Q: What does DFT (r2SCAN) give for PrScPt4 in F-43m?
A: The mass per unit volume is 14.39 g/cm^3, the ΔE vs. competing phases is 124 meV/atom and the total density of states (TDOS) at EF is 0.44 per eV per atom.

Task: estimate the r2SCAN+DMFT at 600 K with no U on the anions, paramagnetic, from the conductivity under 0.5 eV result for LiNi6O7 in R-3 (double counting: following, bands: r2scan, kelvin: 600, wavelength: 5000).
Answer: DMFT plasma energy from the partial conductivity sum rule with a cutoff of 0.5 eV 2.12 eV

Q: What does DFT (r2SCAN) give for MgZnS2(110) surface in I-42d?
A: The specific surface energy is 0.6 J/m^2.

Task: estimate the r2SCAN+rVV10 result for the (100) surface of PtSiS in P213.
Answer: ionization potential 5.7 eV

Task: estimate the vdW-DF-cx result for Bi2Te3 in R-3m.
Answer: mass per unit volume 7.71 g/cm^3 and ΔE vs. competing phases 16 meV/atom
Measurements on Bi2Te3 (tetradymite, R-3m) find a density of 7.73 g/cm³.

Q: What does HSE06, on the structure from r2SCAN give for La2Ti4O11 in P63?
A: The high-frequency dielectric constant (HSE06) is 5.25.

Task: estimate the DFT (r2SCAN) result for ZnGa2GeN4 in I-42m (temperature: 300).
Answer: κL,c(300 K) from DFT (r2SCAN) + phonon BTE 88.66 W/(m·K) and r2SCAN isotope effect P = (κ_pure − κ_nat)/κ_nat on the lattice thermal conductivity at 300 K 10.9 %

Task: estimate the DFT (r2SCAN) result for Fe3PdN in Pm-3m.
Answer: mass per unit volume 8.41 g/cm^3, ΔE vs. competing phases -31 meV/atom, cohesion energy 4.73 eV per atom and total density of states (TDOS) at EF 0.66 per eV per atom

Task: estimate the r2SCAN, from the optical spectrum result for Mg3In3Ge2 in P63/mcm.
Answer: plasma frequency of the Drude term 6.18 eV

Task: estimate the HISS result for GaB4N5 in I-4m2.
Answer: band gap calculated with HISS 5.30 eV and calculated difference between the lowest direct and fundamental band gaps (E_dir − Eg) in HISS 0.74 eV

Task: estimate the r2SCAN+rVV10, from the optical spectrum result for rock salt YTe.
Answer: plasma frequency of the Drude term 5.89 eV

Q: What does r2SCANh give for Li3Ta3OSeSF12 in P4/n?
A: The formation energy per atom is -3.1 eV per atom.